Formula & Space group & Functional & ħω_p [eV] & Root-mean-square Fermi velocity [×10⁵ m/s] & Figure of merit ρ_0λ [×10⁻¹⁶ Ω m²] & ω_p,min [eV] & Maximum Drude plasma frequency [eV] & Product of bulk resistivity and mean free path (ρ_0λ) along the optimal axis [×10⁻¹⁶ Ω m²] \\
\hline
orthorhombic Dy7Ir2Te2 & No. 44 & r²SCAN & 1.38 & 1.83 & 52.9 & 0.86 & 2.01 & 28.4 \\